Ba1 Mn1 O4 Rb1 (#62) was studied in r2SCAN+U, where its Curie temperature equals 3.2 K, its mean field temperature equals 4.2 K, its Curie Weiss temperature equals 4.2 K, its magnon bandwidth equals 2.3 meV, its spin wave stiffness equals 5.1 meV Å² and its exchange stiffness equals 0.03 pJ/m.

Within r2SCAN shifted to the HSE06 gap, Ag5BiS4 (Pmmn) is found to have a refractive index at long wavelengths of 3.00, an electronic permittivity of 9.01, a refractive index at 589 nm of 3.47, a birefringence at long wavelengths of 0.244, a birefringence at 589 nm of 0.478 and an onset of direct absorption at 1 per μm of 1.34 eV.